Computed values

initially bare Nb(110), after adsorbing 4.3 F per nm², 0.92 nm² cell by RPBE//r2SCAN+rVV10 (remark: r2SCAN+rVV10 missed its lab check on level shifts) → Φ 4.21 eV, ΔΦ relative to the unmodified surface -0.17 eV
surface-bound AlF on the (100) facet of rhodium, periodic surface cell of 1.16 square nanometres by rev-vdW-DF2 (remark: lies above a mixture of thinner and denser layers in rev-vdW-DF2) → Φ(θ = 5.2 nm⁻²) 5.95 eV, adsorbate Bader charge, averaged over the adlayer, at 5.2 adsorbates/nm² 1.20 e
orthorhombic hafnium disilicide (HfSi₂) (Cmcm), freestanding nanowire (growth direction [001], diameter 1.3 nm), 30 atoms per unit cell, composition Hf₁₀Si₂₀ by PBEsol on rescaled r2SCAN geometries (remark: this method missed its lab check on elements' work functions) → work function Φ 3.86 eV
bare VN(100), 0.67 nm² cell by RPBE//r2SCAN+rVV10 (remark: its electronic state is in doubt) → Φ 3.50 eV
initially bare W(110), after adsorbing 3.5 S per nm², 0.85 nm² cell by rev-vdW-DF2//r2SCAN+rVV10 (remark: r2SCAN+rVV10 missed its lab check on level shifts) → Φ 4.92 eV, ΔΦ relative to the unmodified surface -0.08 eV
cubic cobalt metal (Co) (Fm-3m), unsupported (111) film with a thickness of 3 nm, made, 15-layer slab by r2SCAN on rescaled PBEsol geometries (remark: this method missed its lab check on elements' work functions) → work function Φ 5.08 eV
tetragonal tantalum monophosphide (TaP) (I4₁md), unsupported (001) film with a thickness of 2.85 nm, made, asymmetric slab of 20 atomic layers, Ta-terminated top surface by PBEsol on rescaled r2SCAN geometries (remark: this method missed its lab check on elements' work functions) → WF (avg. of top and bottom faces) 4.93 eV
8.2 O atoms nm⁻² on initially bare CoSi₂(111) ending in a Si-Co-Si trilayer, in-plane supercell area: 1.10 nm2 by RPBE//r2SCAN+rVV10 (remark: a rebuilt layer, which a real surface needn't reach) → Φ 5.18 eV, ΔΦ relative to the unmodified surface 0.13 eV
ZrN(100) surface carrying 28.6 adsorbed hydrogen atoms per nm², with no adsorbates beforehand, in-plane supercell area: 0.84 nm2 by RPBE//r2SCAN+rVV10 (remark: a rebuilt layer, which a real surface needn't reach) → Φ 3.47 eV, ΔΦ relative to the unmodified surface 1.35 eV
I adlayer on θ-CuAl₂(101) (Al/Cu termination), periodic surface cell of 1.41 square nanometres by rev-vdW-DF2 (remark: the surface itself rearranges) → Φ(θ = 5.7 nm⁻²) 4.68 eV, adsorbate Bader charge, averaged over the adlayer, at 5.7 adsorbates/nm² -0.56 e, Φ(θ = 7.1 nm⁻²) 4.86 eV, adsorbate Bader charge, averaged over the adlayer, at 7.1 adsorbates/nm² -0.55 e
cubic platinum dialuminide (PtAl₂) (Fm-3m), unsupported (110) film with a thickness of 0.21 nm, made, 1 monolayer by RPBE on rescaled r2SCAN geometries (remark: this method missed its lab check on elements' work functions) → work function Φ 4.26 eV
an adlayer of NiCp on Al-terminated Ni2Al3(10-11), 1.21 nm² cell by rev-vdW-DF2 → Φ(θ = 0.8 nm⁻²) 3.61 eV, adsorbate Bader charge, averaged over the adlayer, at 0.8 adsorbates/nm² -1.78 e, Φ(θ = 1.7 nm⁻²) 3.52 eV, adsorbate Bader charge, averaged over the adlayer, at 1.7 adsorbates/nm² -1.78 e, Φ(θ = 2.5 nm⁻²) 3.55 eV, adsorbate Bader charge, averaged over the adlayer, at 2.5 adsorbates/nm² -1.77 e